Relaxed structures from a DFT study of Ti on Hf's site next to Y on Hf's site in HfSiO4 (I41/amd)

They can include metastable forms, forms that only their symmetry keeps from distorting, and reference structures, such as a clean host or a free molecule. Many lattices were held, and may come from another functional. Learned potentials proposed many of the starting structures, and made any amorphous part.

A supercell with the defect (28 Hf, 120 O, 30 Si, 1 Ti and 1 Y atoms, charge -1), relaxed in r2SCAN:
180
Lattice="9.8718 3.2906 8.9562 3.2906 -9.8718 -8.9562 -3.2906 9.8718 -8.9562" pbc="T T T"
O -0.02 0.431 -16.758
Si -0.005 1.645 -15.688
O 1.221 -1.641 -15.263
O 1.208 1.646 -14.599
Hf 3.283 1.642 -14.178
O 3.293 -0.438 -13.756
O -0.003 3.714 -13.108
Si 3.296 -1.658 -12.685
Hf -0.002 1.638 -12.695
O 2.073 -4.973 -12.269
O 2.073 1.641 -12.273
O 4.504 1.638 -12.273
O 2.086 -1.666 -11.601
O 4.509 -1.656 -11.606
Si 3.29 -4.997 -11.192
Si 3.29 1.635 -11.194
Hf 0.004 4.914 -11.199
O 0.002 0.423 -10.781
O 6.583 0.443 -10.787
O -0.005 2.847 -10.785
O 6.574 2.867 -10.781
O 3.279 -6.219 -10.106
O 3.292 -3.77 -10.119
O 3.288 0.415 -10.12
O 3.296 2.853 -10.117
Ti 3.325 -8.227 -9.701
Hf 3.293 -1.671 -9.701
Si -0.004 1.636 -9.704
Si 6.583 1.654 -9.705
Hf 3.308 4.932 -9.696
O 1.213 -1.653 -9.281
O 5.365 -1.628 -9.283
O -1.212 4.914 -9.283
O 1.228 4.91 -9.28
O 5.415 4.94 -9.282
O 5.366 -4.916 -8.619
O 1.214 1.64 -8.634
O 5.367 1.645 -8.631
O 7.797 1.648 -8.626
O -1.213 8.207 -8.62
Hf 3.29 -4.963 -8.216
Si 6.584 -1.634 -8.209
Hf 3.291 1.636 -8.215
Si 0.007 4.924 -8.209
Si 6.652 4.941 -8.219
O 3.269 -7.011 -7.8
O 3.292 -2.874 -7.809
O 3.286 -0.444 -7.8
O 3.307 3.722 -7.799
O 3.305 6.15 -7.808
O 6.588 -2.853 -7.134
O 6.581 -0.423 -7.128
O 0.004 3.713 -7.125
O 6.615 3.726 -7.139
O -0.003 6.142 -7.135
O 6.619 6.156 -7.136
Hf 6.577 -4.935 -6.718
Si 3.288 -1.663 -6.722
Hf 0.002 1.642 -6.712
Hf 6.584 1.652 -6.719
Si 3.301 4.94 -6.72
Hf 0 8.221 -6.718
O 2.074 -4.936 -6.304
O 4.504 -4.942 -6.302
O 2.074 1.643 -6.34
O 4.511 1.644 -6.331
O 8.664 1.646 -6.302
O 2.077 8.225 -6.302
O 4.508 8.223 -6.304
O 2.065 -1.681 -5.654
O 4.511 -1.673 -5.653
O 2.075 4.964 -5.656
O 4.523 4.959 -5.654
O 8.658 -1.633 -5.644
O 8.66 4.933 -5.637
Si 3.288 1.644 -5.254
Si 3.288 -4.937 -5.226
Hf 6.579 -1.641 -5.227
Si 9.881 1.643 -5.227
Hf 0.007 4.926 -5.224
Hf 6.586 4.939 -5.229
Si 3.293 8.227 -5.226
O 6.585 -6.153 -4.802
O 6.585 -3.722 -4.81
O -0.006 0.435 -4.808
O 6.598 0.435 -4.816
O -0.001 2.853 -4.807
O 6.598 2.863 -4.818
O -0.002 7.002 -4.81
O 6.586 7.019 -4.808
O 3.274 0.382 -4.25
O 3.277 2.907 -4.251
O 9.837 -3.712 -4.156
O 9.894 0.425 -4.153
O 9.893 2.859 -4.15
O 3.292 9.45 -4.154
O 3.29 -3.727 -4.146
O 3.294 7.017 -4.145
Si 6.581 -4.936 -3.728
Hf 3.289 -1.641 -3.729
Hf 9.872 -1.647 -3.734
Si -0.066 1.644 -3.713
Si 6.628 1.649 -3.731
Hf 3.293 4.93 -3.729
Si 6.583 8.236 -3.731
O 5.372 -1.655 -3.327
O 1.206 -1.627 -3.321
O 7.798 -1.637 -3.317
O 1.209 4.919 -3.322
O 7.799 4.937 -3.315
O 5.374 4.952 -3.325
O 5.367 -4.945 -2.65
O 7.859 1.648 -2.675
O 5.371 8.25 -2.651
O 7.796 8.235 -2.651
O 7.789 -4.933 -2.642
O 1.063 1.643 -2.562
O 5.461 1.651 -2.627
Hf 9.867 -4.931 -2.231
Si 6.581 -1.644 -2.24
Y 3.264 1.645 -2.241
Hf 9.883 1.641 -2.234
Si 6.58 4.947 -2.238
Hf 3.294 8.248 -2.244
O 3.289 3.831 -1.85
O 3.293 -2.935 -1.801
O 9.864 -2.857 -1.824
O 3.292 -0.54 -1.85
O 9.876 -0.432 -1.826
O 3.294 6.227 -1.802
O 6.583 -2.864 -1.165
O 6.583 -0.436 -1.153
O 6.585 3.737 -1.153
O 6.578 6.168 -1.164
O 6.586 10.351 -1.16
Si 3.292 -1.704 -0.746
Si 9.87 -1.645 -0.747
Hf 6.551 1.651 -0.748
Si 3.29 4.996 -0.746
Hf 6.585 8.251 -0.747
O 11.168 -4.932 -0.339
O 8.647 1.646 -0.333
O 4.512 8.259 -0.327
O 1.945 1.644 -0.227
O 4.5 1.646 -0.234
O 4.505 -1.672 0.341
O 8.657 -1.647 0.333
O 11.085 -1.641 0.331
O 8.656 4.936 0.335
O 4.503 4.963 0.339
Hf 6.581 -1.642 0.745
Si 9.86 1.643 0.746
Hf 6.577 4.943 0.747
Hf 6.584 11.543 0.743
Si 3.235 1.644 0.769
O 6.59 0.427 1.169
O 6.587 2.87 1.168
O 6.58 7.022 1.157
O 6.59 9.452 1.156
O 3.26 0.423 1.849
O 9.858 0.428 1.824
O 3.257 2.864 1.848
O 9.867 2.858 1.826
Hf 9.874 -1.644 2.237
Si 6.576 1.649 2.237
Si 6.584 8.237 2.236
O 5.36 4.938 2.644
O 7.791 4.945 2.66
O 5.358 1.643 3.313
O 7.791 1.652 3.321
O 7.8 8.227 3.315
Hf 9.871 1.652 3.733
Si 6.567 4.94 3.73
O 9.868 -0.422 4.147
O 6.547 3.72 4.799
Hf 6.578 1.656 5.221
O 8.651 1.68 5.645
O 8.561 4.937 6.262
Si 9.87 1.705 6.722
O 9.858 2.928 7.806
